{"formula": "gas-phase ligand exchange between Mo(N(CH3)2)4 and AlH3 yielding MoH(N(CH3)2)3 and AlH2(N(CH3)2)", "xc": "ωB97M-V//ωB97X-D3(BJ)", "remark": "not checked against measurements", "transition-state enthalpy at 298 K (relative to the separated reactants, singlet path, step 1 of 2) [kJ/mol]": -16.5}
{"formula": "layered hexagonal (held flat) Al0.75Sc0.25N with Ti on 8.33% of the cation sites and C on 8.33% of the anion sites", "case": "stress-free, one quasi-random Al32Sc12Ti4C4N44 cell", "xc": "r2SCAN+rVV10", "volume per cation site [Å³]": 21.68, "c/a ratio": 1.254}
{"formula": "bare Al(111) surface", "case": "ordered monolayer of the phosphonic acid C12H27O3P (R-PO(OH)2 → RPO3H* + ½ H2, R = dodecyl), 3.63 × 10¹⁴ molecules/cm², 1 per cell", "xc": "rev-vdW-DF2", "remark": "this kind of calculation missed its lab check; such tilts were far too large", "tilt of the tails from the surface normal [degrees]": 51}
{"formula": "hydrogenated amorphous carbon (a-C:H) with 36% H (modelled as C96H54)", "case": "reaction C=C + HBr → C(Br)-CH of one molecule with one C=C bond, at one 1.32 Å bond picked as typical, with the attacked C bonded to 3 C, and the double bond's other C to 3 C at angles of 116° and 126° to the bond, in the product", "xc": "r2SCAN+rVV10", "remark": "the glass is a bond-switching model", "distance from the attacked C to the double bond's other C [Å]": 1.52, "distance from the attacked C to the molecule's Br [Å]": 2.16, "distance from the molecule's Br to the transferred H [Å]": 2.25, "distance from the double bond's other C to the transferred H [Å]": 1.08}
{"formula": "(Al,Mo)-codoped HfO2 in the non-polar Pbcn phase, with Al on 12.5% and Mo on 6.25% of cation sites", "case": "fully relaxed, single Hf26Al4Mo2O64 SQS", "xc": "DFT-LDA", "remark": "not checked against measurements", "energy relative to the polar Pca21 phase [meV per formula unit]": 27.9}
{"formula": "gaseous SbCl3(NHMe2)", "case": "name: trichloro(dimethylamine)antimony", "xc": "G0W0@ωB97X-D3(BJ)//ωB97X-D3(BJ)", "remark": "not checked against measurements", "binding energy of occupied level 2 (counted from the highest, with levels of like energy grouped) [eV]": 10.8, "binding energy of occupied level 3 (counted from the highest, with levels of like energy grouped) [eV]": 11.0, "binding energy of occupied level 4 (counted from the highest, with levels of like energy grouped) [eV]": 11.3, "binding energy of occupied level 5 (counted from the highest, with levels of like energy grouped) [eV]": 11.8, "binding energy of occupied level 6 (counted from the highest, with levels of like energy grouped) [eV]": 12.7, "binding energy of occupied level 7 (counted from the highest, with levels of like energy grouped) [eV]": 13.4}
{"formula": "gaseous ScEt2(NH2)", "case": "name: amidodiethylscandium", "xc": "binary-encounter-Bethe (BEB) theory on Hartree-Fock orbitals with an ωB97M-V threshold", "remark": "not checked against measurements", "total electron-impact ionization cross section at 10 eV [Å²]": 0.523, "total electron-impact ionization cross section at 12 eV [Å²]": 1.49, "total electron-impact ionization cross section at 15 eV [Å²]": 3.26, "total electron-impact ionization cross section at 20 eV [Å²]": 7.13, "total electron-impact ionization cross section at 30 eV [Å²]": 12.6, "total electron-impact ionization cross section at 50 eV [Å²]": 17.0}
{"formula": "2H-molybdenum ditelluride", "sg": "P63/mmc", "case": "K at the Mo position, using elemental reference phases for the atomic chemical potentials", "xc": "HSE", "remark": "a hybrid suits this metal reservoir poorly; not checked against measurements", "formation energy with Fermi level in mid gap [eV]": 4.25, "most stable charge with Fermi level in mid gap [e]": -1, "formation energy with Fermi level at valence band top (charge 0) [eV]": 4.66, "formation energy with Fermi level at valence band top (charge -1) [eV]": 4.86, "formation energy with Fermi level at valence band top (charge -2) [eV]": 5.54}
{"formula": "Ti_Ga-doped α-Ga2O3 (R-3c) at 3.12% Ga-site occupancy (1.3×10^21 cm^-3)", "case": "neutral dopants repeated periodically, r2SCAN lattice constants of the undoped host, site symmetry 1, SOC neglected", "xc": "r²SCAN", "remark": "not checked against measurements; another form is close in energy, and other methods may prefer it; dopant states pin the Fermi level, so the carrier count is an estimate", "mean energy of the second-lowest minority-spin Ti d level in the conduction band (above the valence band edge) [eV]": 6.20, "bottom of the second-lowest minority-spin Ti d level in the conduction band (above the valence band edge) [eV]": 6.12, "top of the second-lowest minority-spin Ti d level in the conduction band (above the valence band edge) [eV]": 6.24, "filling of the second-lowest minority-spin Ti d level in the conduction band [%]": 0.0, "share on Ti of the second-lowest minority-spin Ti d level in the conduction band [%]": 74}
{"formula": "rutile SnO2", "sg": "P42/mnm", "case": "Al on Sn's site next to N on O's site, charge +4, C1 symmetry, atom: the defect's N, with 2 O as neighbours", "xc": "r²SCAN", "remark": "the defect has a further local mode, which wasn't calculated", "bond angle O-N-O [degrees]": 114}
{"formula": "amorphous phase of In-Ga-Zn-O with 10:1:1 cation stoichiometry", "case": "O atom (bonded to 3 In and 1 Zn; to 4 In without the defect; 3.85 Å from the defect) at interstitial H (charge +1; as a hydroxyl; nearest metals Zn at 2.5 Å, In at 2.8 Å, In at 2.9 Å, In at 3.0 Å and In at 3.0 Å)", "xc": "r²SCAN", "remark": "such values missed their lab check; a learned potential made the glass; the structure isn't a minimum in HSE06; includes a lasting rearrangement of the glass", "quadrupole coupling C_Q of ¹⁷O [MHz]": -2.08, "field-gradient asymmetry η": 0.45}
{"formula": "amorphous indium-zinc oxide (1:1 In:Zn)", "case": "Zn atom (neighbours O at 1.93 and 1.95 Å; nearest metal Zn at 2.69 Å; 3.19 Å from the defect) with the most spin in its sphere at an O vacancy holding one H (charge 0; as H on metal; the missing O was bonded to 1 In and 2 Zn; nearest metals Zn at 1.8 Å, Zn at 1.9 Å, In at 2.7 Å, Zn at 3.2 Å and Zn at 3.7 Å)", "xc": "HSE06 on r2SCAN geometries", "remark": "a learned potential made the glass; this form is never the stable one in HSE06", "net s spin on the atom (in its PAW sphere) [electrons]": 0.147, "net p spin on the atom (in its PAW sphere) [electrons]": 0.074, "net d spin on the atom (in its PAW sphere) [electrons]": -0.007}
{"formula": "HfSiO4", "sg": "I41/amd", "case": "interstitial Be, in the lowest form on its migration path", "xc": "HSE", "remark": "not checked against measurements", "lowest principal value of the elastic dipole (positive if it expands the crystal) (charge +2, Fermi level at the valence band top) [eV]": 3.3, "middle principal value of the elastic dipole (positive if it expands the crystal) (charge +2, Fermi level at the valence band top) [eV]": 6.3, "highest principal value of the elastic dipole (positive if it expands the crystal) (charge +2, Fermi level at the valence band top) [eV]": 6.9}
{"formula": "ordered Ga0.25Al0.75P", "sg": "P-43m", "case": "Zr at the Ga position, alloy with an ordered atomic arrangement", "xc": "DD-RSH-CAM", "remark": "a further charge may be stable; this method missed its lab check", "highest stable charge [e]": 1, "lowest stable charge [e]": 0.00}
{"formula": "clean Si0.5Ge0.5(100)-p(2×2) with buckled dimers", "case": "surface Ge atom (bonded to 3 Si, and to Zn of the adsorbate; 0.1 Å below the adsorbate-free surface's top heavy atom) beside intact adsorbed ZnEt2, 0.82 nm⁻² coverage", "xc": "HSE06 ΔSCF on r2SCAN+rVV10 geometries", "remark": "its lab check passed, but had no case like this; one random arrangement of the alloy; a 3p hole stands in for the 3d one; at best metastable, as a reacted form is lower", "core-level Ge 3d5/2 binding energy (from the vacuum level of the adsorbate-free surface, calibrated to one measured line) [eV]": 33.41, "core-level Ge 3d5/2 binding-energy shift (relative to the substrate's own line) [eV]": -0.52}
{"formula": "H_i defect in amorphous In-Ga-Zn oxide, cation ratio In:Ga:Zn = 1:3:2", "case": "model 8 (168 atoms/cell)", "xc": "HSE06 + transition-state theory with r2SCAN prefactors", "remark": "a learned potential made the glass; the activation energy is too high, to judge by measurements", "log10 of the diffusivity's Arrhenius prefactor in cm²/s (charge +1, 100 to 400 °C)": -1.4}